DFT results

amorphous SiO2 with 4.1 OH per nm², band of the antisymmetric C-H stretch of CH3 bonded to N (the higher in wavenumber of 2 such; 4 modes per cell) at the reacting site before the step O-H* + O-Hf(C5H5)(NMe2)2* → (O)2Hf(C5H5)(NMe2)* + HNMe2 (earlier: HfCp(NMe2)3 binds at O-H and loses NMe2 as HNMe2), 1.5 nm² cell by r2SCAN+rVV10 (remark: one small patch, and a learned potential made the glass) => average length of the stretching bonds 1.094 angstrom, Cartesian interatomic force constant along the bond 29.4 eV/Å²
clean Si(001)-(2×1) surface, band of the antisymmetric Sn-H stretch of SnH3 bonded to Si (one mode per cell) at the reacting site after the step SnH4(g) → SnH3* + H* (at the two atoms of one dimer (bare Si and bare Si)), lateral cell size 2.4 nm² by DFT (PBEsol) (remark: the product may have lower forms) => average length of the stretching bonds 1.714 angstrom